1. gaseous Mo(C4H6)(CO)2, name: (butadiene)dicarbonylmolybdenum: binary-encounter-Bethe (BEB) theory on G0W0 levels//ωB97X-D3(BJ) (remark: not checked against measurements) total electron-impact ionization cross section at 8 eV 0.241 Å², total electron-impact ionization cross section at 10 eV 1.40 Å², total electron-impact ionization cross section at 12 eV 2.76 Å², total electron-impact ionization cross section at 15 eV 5.09 Å², total electron-impact ionization cross section at 20 eV 9.98 Å², total electron-impact ionization cross section at 30 eV 16.9 Å²